[DD-r2SCAN] MgO (space group Fm-3m, #225), Va_Mg, spin magnetic moments of 1 and 0 μB in charge states -1 and -2, respectively (remark: such barriers missed their lab check, and real ones can be far lower): hole capture barrier from Marcus theory (initial charge state -2) = 0.07 eV